Relaxed structures from a DFT study of NiCp(NO) adsorbed on Si-terminated NiSi2(111) precovered with 5.2 CH3 per nm²

They can include metastable forms and reference structures, such as a clean host or a free molecule. Learned potentials proposed many of the starting structures, and made any amorphous part.

A slab (C11H23NNi37OSi72), relaxed in rev-vdW-DF2 with the first 54 atoms held:
145
Lattice="11.5344 0 0 -5.7672 9.9891 0 0 0 30" pbc="T T F"
Si 0 2.22 6
Si 3.845 2.22 6
Si 7.69 2.22 6
Si -1.922 5.55 6
Si 1.922 5.55 6
Si 5.767 5.55 6
Si -3.845 8.879 6
Si 0 8.879 6
Si 3.845 8.879 6
Ni 1.922 1.11 6.785
Ni 5.767 1.11 6.785
Ni 9.612 1.11 6.785
Ni 0 4.44 6.785
Ni 3.845 4.44 6.785
Ni 7.69 4.44 6.785
Ni -1.922 7.769 6.785
Ni 1.922 7.769 6.785
Ni 5.767 7.769 6.785
Si 0 0 7.57
Si 3.845 0 7.57
Si 7.69 0 7.57
Si -1.922 3.33 7.57
Si 1.922 3.33 7.57
Si 5.767 3.33 7.57
Si -3.845 6.659 7.57
Si 0 6.659 7.57
Si 3.845 6.659 7.57
Si 1.922 1.11 9.139
Si 5.767 1.11 9.139
Si 9.612 1.11 9.139
Si 0 4.44 9.139
Si 3.845 4.44 9.139
Si 7.69 4.44 9.139
Si -1.922 7.769 9.139
Si 1.922 7.769 9.139
Si 5.767 7.769 9.139
Ni 0 0 9.924
Ni 3.845 0 9.924
Ni 7.69 0 9.924
Ni -1.922 3.33 9.924
Ni 1.922 3.33 9.924
Ni 5.767 3.33 9.924
Ni -3.845 6.659 9.924
Ni 0 6.659 9.924
Ni 3.845 6.659 9.924
Si 0 2.22 10.709
Si 3.845 2.22 10.709
Si 7.69 2.22 10.709
Si -1.922 5.55 10.709
Si 1.922 5.55 10.709
Si 5.767 5.55 10.709
Si -3.845 8.879 10.709
Si 0 8.879 10.709
Si 3.845 8.879 10.709
Si -1.894 3.288 12.282
Si 1.959 3.309 12.288
Si 5.791 3.301 12.29
Si -3.826 6.64 12.276
Si 0.031 6.64 12.291
Si 3.873 6.658 12.299
Si -5.735 9.96 12.29
Si -1.89 9.965 12.293
Si 1.959 9.959 12.314
Ni 0.04 2.187 13.013
Ni 3.872 2.191 13.046
Ni 7.718 2.195 13.047
Ni -1.903 5.516 13.002
Ni 1.959 5.528 13.046
Ni 5.787 5.53 13.02
Ni -3.813 8.851 13.017
Ni 0.017 8.851 13.065
Ni 3.906 8.871 13.102
Si 1.948 1.074 13.797
Si 5.795 1.086 13.829
Si 0.028 4.41 13.763
Si 3.88 4.415 13.812
Si 7.705 4.419 13.776
Si -1.905 7.734 13.828
Si 1.958 7.753 13.789
Si 9.651 1.111 13.862
Si 5.822 7.732 13.875
Si -1.86 5.485 15.363
Si 5.794 5.492 15.432
Si -3.783 8.848 15.45
Si 7.718 2.149 15.499
Si 0.095 2.17 15.456
Si 3.882 2.176 15.504
Si 1.986 5.534 15.515
Si 0.024 8.818 15.548
Si 3.958 8.858 15.588
Ni 1.981 1.051 16.041
Ni 0.066 4.401 16.003
Ni 7.709 4.374 16.015
Ni 1.992 7.761 16.025
Ni 5.786 1.061 16.091
Ni 9.693 1.134 16.129
Ni 3.887 4.395 16.071
Ni -1.909 7.647 16.099
Ni 5.896 7.667 16.154
Si 1.956 3.279 16.903
Si -1.844 3.409 16.904
Si 0.064 6.602 16.916
Si 3.89 6.618 16.918
Si -1.899 9.911 16.938
Si 1.983 9.958 16.92
Si 5.762 3.27 17.001
Si -5.682 9.947 16.983
Si -3.73 6.564 17.069
N 7.876 4.926 17.924
O -2.311 4.36 18.291
C 1.843 3.249 18.8
C 0.032 6.594 18.815
C 3.813 6.686 18.81
C -1.916 9.859 18.843
C 1.987 9.988 18.816
Ni 6.604 4.045 18.945
C -5.707 9.923 18.889
H 7.445 1.005 19.127
H 0.94 2.703 19.108
H -0.721 5.86 19.141
H 3.441 7.662 19.147
H 2.725 2.755 19.231
H 1.775 4.27 19.199
H 3.15 5.902 19.199
H 1.014 6.33 19.23
H 4.823 6.512 19.199
H -0.252 7.586 19.192
H -2.596 9.067 19.192
H 5.155 9.129 19.242
H 1.295 9.242 19.235
H -0.908 9.645 19.223
H 2.996 9.797 19.206
H 3.521 0.835 19.253
H -0.292 0.898 19.286
H -4.701 9.719 19.281
H 5.499 1.764 20.22
C 5.931 2.739 20.429
H 4.125 4.09 20.383
C 5.195 3.977 20.525
C 7.296 3.008 20.736
H 8.114 2.294 20.753
C 7.412 4.405 20.948
C 6.113 5 20.856
H 5.886 6.052 21.008
H 8.342 4.942 21.121

A slab (C11H23NNi37OSi72), relaxed in rev-vdW-DF2 with the first 54 atoms held:
145
Lattice="11.5344 0 0 -5.7672 9.9891 0 0 0 30" pbc="T T F"
Si 0 2.22 6
Si 3.845 2.22 6
Si 7.69 2.22 6
Si -1.922 5.55 6
Si 1.922 5.55 6
Si 5.767 5.55 6
Si -3.845 8.879 6
Si 0 8.879 6
Si 3.845 8.879 6
Ni 1.922 1.11 6.785
Ni 5.767 1.11 6.785
Ni 9.612 1.11 6.785
Ni 0 4.44 6.785
Ni 3.845 4.44 6.785
Ni 7.69 4.44 6.785
Ni -1.922 7.769 6.785
Ni 1.922 7.769 6.785
Ni 5.767 7.769 6.785
Si 0 0 7.57
Si 3.845 0 7.57
Si 7.69 0 7.57
Si -1.922 3.33 7.57
Si 1.922 3.33 7.57
Si 5.767 3.33 7.57
Si -3.845 6.659 7.57
Si 0 6.659 7.57
Si 3.845 6.659 7.57
Si 1.922 1.11 9.139
Si 5.767 1.11 9.139
Si 9.612 1.11 9.139
Si 0 4.44 9.139
Si 3.845 4.44 9.139
Si 7.69 4.44 9.139
Si -1.922 7.769 9.139
Si 1.922 7.769 9.139
Si 5.767 7.769 9.139
Ni 0 0 9.924
Ni 3.845 0 9.924
Ni 7.69 0 9.924
Ni -1.922 3.33 9.924
Ni 1.922 3.33 9.924
Ni 5.767 3.33 9.924
Ni -3.845 6.659 9.924
Ni 0 6.659 9.924
Ni 3.845 6.659 9.924
Si 0 2.22 10.709
Si 3.845 2.22 10.709
Si 7.69 2.22 10.709
Si -1.922 5.55 10.709
Si 1.922 5.55 10.709
Si 5.767 5.55 10.709
Si -3.845 8.879 10.709
Si 0 8.879 10.709
Si 3.845 8.879 10.709
Si -1.899 3.319 12.299
Si 1.95 3.313 12.294
Si 5.797 3.306 12.303
Si -3.811 6.639 12.29
Si 0.034 6.647 12.296
Si 3.871 6.637 12.293
Si -5.745 9.975 12.285
Si -1.889 9.973 12.282
Si 1.947 9.976 12.289
Ni 0.025 2.207 13.02
Ni 3.871 2.192 13.037
Ni 1.955 5.528 13.045
Ni 5.795 5.534 13.046
Ni -3.814 8.865 13.012
Ni 0.033 8.872 13.033
Ni 3.868 8.858 13.021
Ni 7.723 2.19 13.07
Ni -1.878 5.538 13.052
Si 1.946 1.093 13.805
Si 9.655 1.082 13.81
Si 0.039 4.416 13.837
Si 3.877 4.409 13.803
Si 7.726 4.425 13.785
Si -1.89 7.763 13.806
Si 1.945 7.755 13.793
Si 5.803 7.764 13.788
Si 5.789 1.089 13.854
Si -3.79 8.861 15.42
Si 0.017 2.217 15.456
Si 3.877 2.179 15.483
Si -1.84 5.545 15.528
Si 1.991 5.502 15.526
Si 5.837 5.521 15.521
Si 3.864 8.828 15.464
Si 0.05 8.861 15.491
Si 7.725 2.188 15.551
Ni 3.922 4.396 16.046
Ni 7.775 4.428 16.02
Ni 1.957 7.723 16.033
Ni 5.818 7.756 16.031
Ni 1.917 1.105 16.051
Ni 5.784 1.08 16.124
Ni 9.664 1.056 16.061
Ni 0.075 4.407 16.1
Ni -1.877 7.777 16.056
Si -1.875 3.299 16.916
Si 5.844 3.326 16.945
Si 0.045 6.645 16.939
Si 3.899 6.635 16.911
Si -3.792 6.658 16.907
Si -5.711 9.931 16.9
Si 1.965 9.935 16.947
Si 1.994 3.3 16.984
Si -1.933 9.957 17.01
Ni 2.086 0.537 18.441
N -5.366 9.852 18.689
C 9.543 3.114 18.799
C 6.037 3.522 18.842
C -0.085 6.748 18.835
C 3.916 6.718 18.809
C -3.807 6.76 18.806
C 2.053 9.883 18.847
C 2.383 3.346 18.945
H 3 4.254 19.034
H 8.579 2.663 19.063
H 6.853 4.222 19.058
H 4.225 7.722 19.138
H -3.532 7.787 19.094
H -0.321 7.78 19.134
H 4.161 1.933 19.189
H -1.186 2.458 19.155
H 4.63 5.992 19.224
H -3.08 6.061 19.246
H -0.899 6.1 19.189
H 2.92 6.506 19.223
H 6.731 6.542 19.212
H 1.427 9.065 19.228
H 3.09 9.727 19.183
H 7.454 0.837 19.276
C 3.097 2.083 19.341
H 6.273 2.556 19.311
H 5.119 3.905 19.303
H -1.911 4.087 19.309
H 0.849 6.433 19.323
O 5.501 9.511 19.68
C 1.176 3.355 19.819
H 0.424 4.138 19.785
C 2.315 1.411 20.304
C 1.139 2.237 20.585
H 2.663 0.604 20.951
H 0.35 1.958 21.282

A slab (C11H23NNi37OSi72), relaxed in rev-vdW-DF2 with the first 54 atoms held:
145
Lattice="11.5344 0 0 -5.7672 9.9891 0 0 0 30" pbc="T T F"
Si 0 2.22 6
Si 3.845 2.22 6
Si 7.69 2.22 6
Si -1.922 5.55 6
Si 1.922 5.55 6
Si 5.767 5.55 6
Si -3.845 8.879 6
Si 0 8.879 6
Si 3.845 8.879 6
Ni 1.922 1.11 6.785
Ni 5.767 1.11 6.785
Ni 9.612 1.11 6.785
Ni 0 4.44 6.785
Ni 3.845 4.44 6.785
Ni 7.69 4.44 6.785
Ni -1.922 7.769 6.785
Ni 1.922 7.769 6.785
Ni 5.767 7.769 6.785
Si 0 0 7.57
Si 3.845 0 7.57
Si 7.69 0 7.57
Si -1.922 3.33 7.57
Si 1.922 3.33 7.57
Si 5.767 3.33 7.57
Si -3.845 6.659 7.57
Si 0 6.659 7.57
Si 3.845 6.659 7.57
Si 1.922 1.11 9.139
Si 5.767 1.11 9.139
Si 9.612 1.11 9.139
Si 0 4.44 9.139
Si 3.845 4.44 9.139
Si 7.69 4.44 9.139
Si -1.922 7.769 9.139
Si 1.922 7.769 9.139
Si 5.767 7.769 9.139
Ni 0 0 9.924
Ni 3.845 0 9.924
Ni 7.69 0 9.924
Ni -1.922 3.33 9.924
Ni 1.922 3.33 9.924
Ni 5.767 3.33 9.924
Ni -3.845 6.659 9.924
Ni 0 6.659 9.924
Ni 3.845 6.659 9.924
Si 0 2.22 10.709
Si 3.845 2.22 10.709
Si 7.69 2.22 10.709
Si -1.922 5.55 10.709
Si 1.922 5.55 10.709
Si 5.767 5.55 10.709
Si -3.845 8.879 10.709
Si 0 8.879 10.709
Si 3.845 8.879 10.709
Si -1.898 3.294 12.277
Si 1.953 3.308 12.289
Si 5.783 3.3 12.294
Si 0.028 6.637 12.292
Si 7.698 6.637 12.276
Si 3.862 6.661 12.299
Si -5.742 9.962 12.279
Si -1.903 9.953 12.297
Si 1.947 9.956 12.306
Ni 0.032 2.192 13.015
Ni 7.719 2.188 13.037
Ni -1.906 5.527 12.996
Ni 5.771 5.53 13.023
Ni -3.83 8.846 13.027
Ni 3.863 2.182 13.054
Ni 1.951 5.524 13.057
Ni 0.009 8.843 13.068
Ni 3.892 8.883 13.089
Si 1.937 1.069 13.819
Si 5.797 1.083 13.811
Si 0.006 4.416 13.778
Si 3.876 4.413 13.821
Si 7.7 4.421 13.78
Si 1.955 7.754 13.798
Si 9.65 1.116 13.885
Si -1.921 7.738 13.864
Si 5.804 7.729 13.892
Si 0.097 2.181 15.42
Si -1.886 5.518 15.379
Si 3.877 2.144 15.505
Si 7.735 2.155 15.486
Si 1.967 5.531 15.534
Si 5.773 5.498 15.468
Si -3.818 8.801 15.452
Si 3.931 8.861 15.542
Si 0.001 8.805 15.561
Ni 0.049 4.409 16.015
Ni 7.698 4.357 16.004
Ni 1.976 7.755 16.034
Ni 1.965 1.018 16.073
Ni 5.815 1.056 16.063
Ni 3.854 4.365 16.076
Ni -1.946 7.672 16.143
Ni 9.71 1.149 16.169
Ni 5.862 7.674 16.185
Si 1.929 3.268 16.91
Si -1.865 3.471 16.925
Si 0.026 6.607 16.943
Si 3.875 6.609 16.92
Si -5.703 9.947 16.941
Si -1.894 9.918 16.944
Si 1.989 9.954 16.909
Si 5.764 3.28 16.968
Si -3.735 6.869 17.502
N 7.838 5.029 17.828
O -2.34 4.477 18.265
C 4.025 0.26 18.81
C 1.733 3.183 18.798
C 0.024 6.622 18.843
C 3.874 6.562 18.807
C 2.146 9.94 18.797
H 4.296 1.318 18.927
Ni 6.643 4.04 18.899
H 0.785 2.669 19.024
H 7.9 0.99 19.148
H 4.769 5.997 19.099
H 3.116 9.497 19.066
H 1.7 4.19 19.238
H -0.754 5.926 19.19
H 2.99 6.048 19.209
C -3.871 7.622 19.241
H -0.208 7.634 19.204
H 3.93 7.578 19.223
H -4.099 8.693 19.167
H 3.087 0.071 19.344
H 2.556 2.615 19.252
H 0.997 6.322 19.253
H 1.342 9.369 19.283
H -0.947 9.636 19.259
H 6.832 7.138 19.77
H -2.944 7.481 19.82
H 6.011 1.555 20.151
C 6.264 2.586 20.372
H 4.243 3.594 20.403
C 5.321 3.668 20.515
H 8.497 2.536 20.609
C 7.563 3.089 20.647
C 7.432 4.48 20.904
C 6.048 4.829 20.872
H 8.256 5.168 21.08
H 5.631 5.809 21.086

A slab (C11H23NNi37OSi72), relaxed in rev-vdW-DF2 with the first 54 atoms held:
145
Lattice="11.5344 0 0 -5.7672 9.9891 0 0 0 30" pbc="T T F"
Si 0 2.22 6
Si 3.845 2.22 6
Si 7.69 2.22 6
Si -1.922 5.55 6
Si 1.922 5.55 6
Si 5.767 5.55 6
Si -3.845 8.879 6
Si 0 8.879 6
Si 3.845 8.879 6
Ni 1.922 1.11 6.785
Ni 5.767 1.11 6.785
Ni 9.612 1.11 6.785
Ni 0 4.44 6.785
Ni 3.845 4.44 6.785
Ni 7.69 4.44 6.785
Ni -1.922 7.769 6.785
Ni 1.922 7.769 6.785
Ni 5.767 7.769 6.785
Si 0 0 7.57
Si 3.845 0 7.57
Si 7.69 0 7.57
Si -1.922 3.33 7.57
Si 1.922 3.33 7.57
Si 5.767 3.33 7.57
Si -3.845 6.659 7.57
Si 0 6.659 7.57
Si 3.845 6.659 7.57
Si 1.922 1.11 9.139
Si 5.767 1.11 9.139
Si 9.612 1.11 9.139
Si 0 4.44 9.139
Si 3.845 4.44 9.139
Si 7.69 4.44 9.139
Si -1.922 7.769 9.139
Si 1.922 7.769 9.139
Si 5.767 7.769 9.139
Ni 0 0 9.924
Ni 3.845 0 9.924
Ni 7.69 0 9.924
Ni -1.922 3.33 9.924
Ni 1.922 3.33 9.924
Ni 5.767 3.33 9.924
Ni -3.845 6.659 9.924
Ni 0 6.659 9.924
Ni 3.845 6.659 9.924
Si 0 2.22 10.709
Si 3.845 2.22 10.709
Si 7.69 2.22 10.709
Si -1.922 5.55 10.709
Si 1.922 5.55 10.709
Si 5.767 5.55 10.709
Si -3.845 8.879 10.709
Si 0 8.879 10.709
Si 3.845 8.879 10.709
Si -1.894 3.311 12.286
Si 1.952 3.306 12.277
Si 5.793 3.311 12.288
Si -3.815 6.642 12.3
Si 0.03 6.636 12.288
Si 3.873 6.638 12.3
Si -5.734 9.971 12.29
Si -1.89 9.97 12.279
Si 1.951 9.97 12.288
Ni 0.036 2.199 13.037
Ni 3.874 2.195 13.03
Ni 7.713 2.196 13.036
Ni -1.887 5.53 13.046
Ni 1.953 5.517 13.04
Ni -3.804 8.871 13.044
Ni 0.032 8.861 13.032
Ni 5.793 5.525 13.059
Ni 3.874 8.863 13.053
Si 1.956 1.095 13.848
Si 5.797 1.09 13.824
Si 9.646 1.098 13.819
Si 0.034 4.413 13.845
Si 3.874 4.405 13.837
Si 7.725 4.415 13.818
Si -1.884 7.745 13.827
Si 1.947 7.74 13.798
Si 5.809 7.755 13.792
Si 0.056 2.174 15.447
Si 3.899 2.178 15.445
Si 7.727 2.185 15.476
Si -1.855 5.523 15.488
Si 1.972 5.51 15.484
Si 5.821 5.505 15.539
Si -3.785 8.847 15.49
Si 0.059 8.843 15.479
Si 3.894 8.848 15.535
Ni 1.972 7.727 16.041
Ni 5.824 7.735 16.033
Ni 1.984 1.079 16.125
Ni 5.808 1.07 16.081
Ni 9.657 1.089 16.076
Ni 0.058 4.385 16.12
Ni 3.89 4.385 16.102
Ni 7.759 4.406 16.073
Ni -1.861 7.746 16.084
Si -1.879 3.287 16.895
Si 1.981 3.292 16.904
Si 5.834 3.284 16.946
Si -3.787 6.632 16.929
Si 0.057 6.627 16.943
Si 3.897 6.627 16.922
Si 1.966 9.945 16.938
Si -5.719 9.951 16.921
Si -1.854 9.951 16.926
C 0.028 0.022 18.815
C 5.963 3.239 18.84
C -3.786 6.648 18.834
C 0.023 6.567 18.841
C 3.905 6.644 18.827
C 1.938 9.946 18.845
H 0.128 1.071 19.134
H 6.927 2.793 19.125
H 8.109 0.904 19.23
H -3.144 5.841 19.218
H 0.82 5.91 19.219
H 4.603 5.885 19.209
H -0.94 6.151 19.172
H 2.899 6.417 19.208
H 6.733 6.505 19.228
H -3.398 7.614 19.19
H 4.217 7.624 19.212
H 2.537 9.116 19.244
H -4.899 9.433 19.23
H 4.85 9.619 19.218
H 0.9 9.834 19.193
H 5.147 2.634 19.262
H 5.921 4.251 19.267
H 0.138 7.576 19.265
H 2.623 1.479 19.663
H 3.094 4.122 19.842
O -1.893 3.581 20.324
C 2.51 2.082 20.561
N -0.783 3.383 20.65
C 2.758 3.486 20.656
Ni 0.741 3.092 21.084
C 2.051 1.629 21.835
C 2.455 3.901 21.989
H 1.754 0.613 22.082
H 2.522 4.916 22.373
C 2.017 2.753 22.718
H 1.693 2.741 23.755

A slab (C11H23NNi37OSi72), relaxed in rev-vdW-DF2 with the first 54 atoms held:
145
Lattice="11.5344 0 0 -5.7672 9.9891 0 0 0 32.5" pbc="T T F"
Si 0 2.22 6
Si 3.845 2.22 6
Si 7.69 2.22 6
Si -1.922 5.55 6
Si 1.922 5.55 6
Si 5.767 5.55 6
Si -3.845 8.879 6
Si 0 8.879 6
Si 3.845 8.879 6
Ni 1.922 1.11 6.785
Ni 5.767 1.11 6.785
Ni 9.612 1.11 6.785
Ni 0 4.44 6.785
Ni 3.845 4.44 6.785
Ni 7.69 4.44 6.785
Ni -1.922 7.769 6.785
Ni 1.922 7.769 6.785
Ni 5.767 7.769 6.785
Si 0 0 7.57
Si 3.845 0 7.57
Si 7.69 0 7.57
Si -1.922 3.33 7.57
Si 1.922 3.33 7.57
Si 5.767 3.33 7.57
Si -3.845 6.659 7.57
Si 0 6.659 7.57
Si 3.845 6.659 7.57
Si 1.922 1.11 9.139
Si 5.767 1.11 9.139
Si 9.612 1.11 9.139
Si 0 4.44 9.139
Si 3.845 4.44 9.139
Si 7.69 4.44 9.139
Si -1.922 7.769 9.139
Si 1.922 7.769 9.139
Si 5.767 7.769 9.139
Ni 0 0 9.924
Ni 3.845 0 9.924
Ni 7.69 0 9.924
Ni -1.922 3.33 9.924
Ni 1.922 3.33 9.924
Ni 5.767 3.33 9.924
Ni -3.845 6.659 9.924
Ni 0 6.659 9.924
Ni 3.845 6.659 9.924
Si 0 2.22 10.709
Si 3.845 2.22 10.709
Si 7.69 2.22 10.709
Si -1.922 5.55 10.709
Si 1.922 5.55 10.709
Si 5.767 5.55 10.709
Si -3.845 8.879 10.709
Si 0 8.879 10.709
Si 3.845 8.879 10.709
Si -1.893 3.312 12.299
Si 1.955 3.313 12.301
Si 5.797 3.311 12.287
Si -3.815 6.644 12.279
Si 0.03 6.643 12.289
Si 3.88 6.643 12.29
Si -5.736 9.975 12.289
Si -1.893 9.971 12.276
Si 1.953 9.97 12.286
Ni 3.88 2.194 13.038
Ni 7.715 2.199 13.047
Ni -1.896 5.541 13.04
Ni 5.804 5.534 13.033
Ni -3.813 8.859 13.029
Ni 0.025 8.861 13.037
Ni 3.883 8.859 13.037
Ni 0.035 2.199 13.06
Ni 1.961 5.538 13.055
Si 1.96 1.082 13.828
Si 5.799 1.086 13.846
Si 9.642 1.087 13.826
Si 0.026 4.428 13.797
Si 3.887 4.415 13.802
Si 7.721 4.416 13.827
Si -1.891 7.756 13.843
Si 1.954 7.761 13.822
Si 5.802 7.752 13.826
Si -3.795 8.847 15.441
Si 0.059 2.188 15.537
Si 3.91 2.185 15.482
Si 7.734 2.19 15.493
Si -1.87 5.524 15.486
Si 1.99 5.523 15.539
Si 5.82 5.515 15.477
Si 0.051 8.837 15.45
Si 3.914 8.844 15.481
Ni 0.057 4.419 16.039
Ni 3.91 4.401 16.044
Ni 1.99 1.068 16.086
Ni 5.82 1.056 16.121
Ni 9.658 1.077 16.084
Ni 7.742 4.415 16.084
Ni -1.882 7.747 16.118
Ni 5.835 7.73 16.082
Ni 1.983 7.751 16.077
Si -1.865 3.307 16.927
Si 1.983 3.303 16.928
Si 5.822 3.299 16.945
Si -3.808 6.621 16.912
Si 0.052 6.633 16.932
Si 3.907 6.618 16.938
Si 1.984 9.95 16.911
Si -5.714 9.951 16.937
Si -1.883 9.956 16.911
C 5.843 3.208 18.841
C 1.967 3.271 18.831
C -1.849 3.355 18.83
C 3.876 6.609 18.84
C -0.001 6.766 18.826
C 5.794 9.913 18.836
H 0.022 7.835 19.094
H 1.29 2.484 19.188
H 5.02 2.57 19.195
H 8.988 2.609 19.238
H 6.788 2.749 19.168
H 2.975 3.046 19.206
H -0.842 3.151 19.22
H 1.639 4.234 19.247
H -2.158 4.358 19.158
H 3.202 5.825 19.211
H -0.933 6.329 19.216
H 4.886 6.422 19.235
H 3.521 7.581 19.214
H 4.977 9.26 19.174
H -4.781 9.521 19.209
H -0.14 0.928 19.252
H 5.759 4.208 19.292
H 0.859 6.268 19.295
H -3.841 7.165 19.91
C 7.213 6.765 20.801
H 8.196 4.757 21.049
C 7.477 5.493 21.399
H 5.816 8.415 21.412
C 6.221 7.424 21.593
C 6.651 5.368 22.557
C 5.874 6.56 22.676
Ni -3.612 7.036 22.757
H 6.633 4.523 23.24
H 5.161 6.781 23.465
N -2.451 7.716 23.642
O -1.606 8.221 24.275
